First-principles data

reaction Rh(CH2CHCH2)3(g) + 51/2 H2O2(g) → Rh(s) + 9 CO2(g) + 33 H2O(g); r²SCAN+rVV10//rev-vdW-DF2 (remark: this method missed its lab check, putting depositions too far uphill); electronic energy change of the reaction, ΔE: -83.14 eV; reaction free energy at 200 °C with each gas at 1 bar: -93.58 eV; reaction free energy at 300 °C with each gas at 1 bar: -95.65 eV; reaction free energy at 400 °C with each gas at 1 bar: -97.66 eV
amorphous Ga-Zn-O with Ga:Zn = 1:2, Zn atom (neighbours O at 2.00, 2.00, 2.02 and 2.36 Å; nearest metal Zn at 2.73 Å; 2.25 Å from the defect) with the most spin in its sphere at an O vacancy (charge +1; the missing O was bonded to 4 Zn; nearest metals Zn at 1.8 Å, Zn at 2.2 Å, Zn at 2.2 Å, Zn at 2.5 Å and Zn at 3.3 Å); LAK on r²SCAN geometries (remark: not checked against measurements; a learned potential made the glass; it may ionize in a larger cell; the isotropic part lacks core polarization; this form is never the stable one in HSE06); isotropic ⁶⁷Zn hyperfine coupling constant: 200 MHz; smallest-magnitude principal value of the ⁶⁷Zn hyperfine tensor: 193 MHz; intermediate-magnitude principal value of the ⁶⁷Zn hyperfine tensor: 197 MHz; ⁶⁷Zn hyperfine principal value (largest in magnitude): 210 MHz
Ga2O3 (amorphous), nearest metal to an H on metal at an O vacancy holding two H (charge +2); HSE06 on r²SCAN geometries (remark: such values missed their lab check; a learned potential made the glass); mean abs(C_Q) of ⁷¹Ga for 4 sites with Ga as that atom: 17.6 MHz; magnitude of the weakest ⁷¹Ga NMR quadrupolar coupling C_Q among 4 such Ga sites: 11.7 MHz; max abs(C_Q) of ⁷¹Ga for 4 sites with Ga as that atom: 29.0 MHz; 1σ variability of the ⁷¹Ga QCC magnitude (C_Q) among 4 Ga sites: 7.7 MHz
gaseous SiMe2(NHSiMe3), name: dimethyl(trimethylsilylamido)silicon; ωB97X-D3(BJ); central Si partial charge (Hirshfeld): 0.28 e; Hirshfeld charge q(CH3) of each methyl ligand: -0.09 e; Hirshfeld charge on the trimethylsilylamido ligand: -0.11 e; Hirshfeld spin population on the central Si atom: 0.70; Hirshfeld Nα − Nβ for each methyl ligand: 0.09; Hirshfeld spin population on the trimethylsilylamido ligand: 0.13
Si(110), with one H on each top Si atom, etch step (*Si)(*SiH)2SiH + F2(g) → (*SiH)2SiHF + *SiF (F2 breaking the Si-Si back bond), 1.25 nm² cell; r²SCAN+rVV10; length of the new Si-F bond in the product (shorter of two): 1.61 Å; length of the new Si-F bond in the product (longer of two): 1.63 Å
*CCHCHCHCCHO → *CCCHCHCCHO + *H over Mo(111); r²SCAN+rVV10//rev-vdW-DF2 (remark: not checked against measurements); ΔE_rxn (species adsorbed separately): -0.74 eV
O at a subsurface interstitial site of Si-terminated tetragonal WSi2(112), O coverage of 1.2 atoms/nm², most favorable site 2.15 to 4.3 Å beneath the surface; RPBE on rescaled rev-vdW-DF2 geometries (remark: the same calculation in rev-vdW-DF2 missed its lab check on pure metals); absorption energy (μ_O = E(H2O) − E(H2), gas-phase references, exothermic negative): 3.16 eV; energy relative to adsorbed O: 3.84 eV
cubic C [Fd-3m], under (001)[100] shear, all other stress components relaxed; HSE06 on r²SCAN geometries (remark: past the first instability in r2SCAN; on a coarse k-mesh that may miss the band edges); Eg at the highest stress reached with r2SCAN: 0.00 eV
the reaction Al(CH3)* + H* → Al* + CH4* on Al/Ni-terminated NiAl(110); r²SCAN+rVV10//rev-vdW-DF2 (remark: the same calculation in rev-vdW-DF2 missed its lab check); Ea relative to separately adsorbed reactants: 2.02 eV
surface reaction Ti(NH3)F2(ads) → Ti(NH2)(HF)F(ads) on TiN(100) with N/Ti termination; rev-vdW-DF2 (remark: this method missed its lab check; probably too high; only an estimate, as no saddle converged); ETS − EIS, with the adsorbed reactant as initial state: 2.19 eV
gas-phase reaction SiH3(NiPr2) + HF → SiH3F + HNiPr2; transition-state theory on r²SCAN-D4//PBE0-D3(BJ) (remark: not checked against measurements; the barrier from the reactants' complex may be much higher); base-10 logarithm of the per-molecule reaction rate in s⁻¹ at 200 °C and p(co-reactant) = 100 Pa: 1.9; base-10 logarithm of the per-molecule reaction rate in s⁻¹ at 300 °C and p(co-reactant) = 100 Pa: 1.9; base-10 logarithm of the per-molecule reaction rate in s⁻¹ at 400 °C and p(co-reactant) = 100 Pa: 1.9
monoclinic ZrO2, substitutional ruthenium on the zirconium site (Ru_Zr), N↑ − N↓ equivalent to 2 μB at q = +2 and 3 μB at q = +1; r2SCAN (remark: the spin is unsure; a lower electronic state was found; from an extrapolated curve; such values missed their lab check); E(q = +2, Req of q = +1) − E(q = +2, Req of q = +2): 1.10 eV; Huang–Rhys factor on the q = +2 potential energy surface, starting from the q = +1 structure: 30
polar orthorhombic (Pca21) HfO2 with Gd on 12.5% of the cation sites, Ti on 6.25% of the cation sites and compensating vacancies on 3.12% of the O sites, stress-free, one quasi-random Hf26Gd4Ti2O62 cell, single domain, axis 1 the long one and 3 along the polarization as counted from fluorite; r2SCAN (remark: not checked against measurements; the polar phase is strongly distorted); piezoelectric strain constant d33: -0.9 pm/V; piezoelectric strain constant d31: -1.8 pm/V; piezoelectric strain constant d32: -0.6 pm/V; piezoelectric strain constant d15: 0.1 pm/V; piezoelectric strain constant d24: 8.5 pm/V; effective d33,f of a film clamped by its substrate, along c: -1.60 pm/V
monoclinic HfO2 [P21/c], substitutional niobium on the hafnium site (Nb_Hf), charge -1, spin 1, about C1 symmetry, nucleus: Hf with 7 O at 2.04 to 2.27 Å, 3.41 Å from the atom with the most spin, mean of 2 alike; DD-PBE0 on HSE06 geometries (remark: hardly checked against measurements for such a metal; the isotropic part lacks core polarization); isotropic hyperfine coupling constant of ¹⁷⁷Hf: 5.79 MHz; axial hyperfine constant b of hafnium-177 with A∥ = a + 2b: -0.14 MHz
gallium nitride (GaN), substitutional aluminum on the gallium site (Al_Ga), neutral charge state; HSE06 (partly with r²SCAN force constants) + T-matrix (remark: not checked against measurements); phonon frequency at the scattering resonance: 7.7 THz
the aqueous cleavage of the Ga-O bond of [Ga(OH)3-OSi(OH)3]⁻ (a cluster model of a silicate of Ga) by H2O2 (keeping its O-O bond), 3 further explicit waters, etchant at 1 mol/L, a path on which the metal first binds the new group; LC-ωPBE-D3(BJ)/SMD//B3LYP-D4 (remark: this method missed its lab check; includes the metal's uptake of water; the metal may hold too few waters; forms with a further bridge, which can be much lower, were left out); complexation free energy at 25 °C (reactant complex minus separated reactants): 2.3 kJ mol⁻¹; Gibbs energy of activation for TS1 measured from the separated reactants (Ga-O formation and H transfer, 25 °C): 59.1 kJ mol⁻¹; G(first intermediate) − G(separated reactants) at 25 °C (intermediate with the bond intact and a new non-water group on the metal): 11.3 kJ mol⁻¹; ΔG(separated reactants → TS2) at 25 °C with 2 H transfers in TS2: 67.9 kJ mol⁻¹; second-intermediate free energy referenced to the free reactants (bond not yet broken, entering group other than water bonded to the metal, 25 °C): 44.2 kJ mol⁻¹; Gibbs free energy change from the isolated reactants to transition state 3 (gallium–oxygen bond scission) at 25 °C: 50.1 kJ mol⁻¹